Calculated properties

Task: estimate the HSE06 result for a vanadium dopant on a hafnium site in monoclinic hafnium oxide (charge -1, spin 1, about C1 symmetry, nucleus: O with 2 Hf at 2.02 to 2.08 Å and 1 V at 2.05 Å, 2.05 Å from the atom with the most spin).
Answer: net p-electron spin within the atom's projector augmented-wave sphere 0.004 electrons

Q: What does r2SCAN with semicore states give for an In atom (bonded to 4 O at 2.03 to 2.21 Å) in amorphous In-Ga-Zn-O (In:Ga:Zn = 1:1:2) (quenched sample no. 8, free of defects) (remark: such values missed their lab check, which had only other elements; a learned potential made the glass)?
A: The ¹¹⁵In NQCC (C_Q) is -394 MHz.